Calculated properties

Pd7Ga (Fm-3m, cubic)
functional: SOGGA
heat of formation: -0.26 eV/atom